DFT results

r²SCAN run on a-InGaZnO4 model prepared by cooling at 270 K/ps, O atom (bonded to 3 In and 1 Ga; 3.94 Å from the defect) at an O vacancy (charge 0; the missing O was bonded to 2 In and 2 Zn; nearest metals Zn at 1.7 Å, In at 1.9 Å, In at 2.1 Å, Zn at 2.6 Å and Zn at 3.2 Å) (remark: such values missed their lab check; a learned potential made the glass; the sign means little, as η is near 1) finished: nuclear quadrupole coupling constant C_Q of ¹⁷O = 3.11 MHz, electric field gradient asymmetry parameter = 0.91